At the revTPSS level, rock-salt PbSe (Fm-3m) shows a theoretical min. direct gap of 0.359 eV. Measurements on it find a smallest direct gap of 0.29 eV (rocksalt, 300 K, direct). At the HSE03 level, elpasolite Rb₂KBiF₆ shows a theoretical min. direct gap of 5.971 eV. At the GFN1-xTB (tight binding) level, trigonal Ge₅Si₃ (P3m1) shows a theoretical min. direct gap of 0.794 eV. At the PBEsol level, BaSrZr2O6 (Pmm2) shows a theoretical min. direct gap of 3.456 eV. At the r2SCAN level, tetragonal PbTi₂SnO₆ (P4mm) (+0.75% biaxial strain in the (110) plane) shows a theoretical min. direct gap of 2.353 eV. At the PBE level, a two-dimensional crystal of Bi₂S₃ (+3% uniaxial strain along a shortest lattice vector) shows a theoretical min. direct gap of 1.408 eV. At the HSE06@PBE level, monoclinic KYHg₂Cl₈ (Cm) shows a theoretical min. direct gap of 3.571 eV. At the LDA level, alpha-Zn3P2 (P42/nmc) (-1% biaxial strain in the (100) plane) shows a theoretical min. direct gap of 0.254 eV. In the lab, unstrained Zn3P2 (tetragonal, P42/nmc) shows a band gap of 1.5 eV (direct).